We ran r2SCAN on HSE06 geometries on cadmium incorporated on the gallium sublattice adjacent to silicon incorporated on the gallium sublattice in wurtzite GaN [#186] (charge +1, spin 1/2, about C1 symmetry, nucleus: Ga with 4 N at 1.92 to 1.99 Å, 1.95 Å from the atom with the most spin) (remark: the isotropic part lacks core polarization; in a test radical the isotropic part was over 25% off the all-electron value) and found that its isotropic ⁶⁹Ga hyperfine coupling a is -77.4 MHz and its axial ⁶⁹Ga hyperfine coupling b (A∥ = a + 2b) is 1.45 MHz.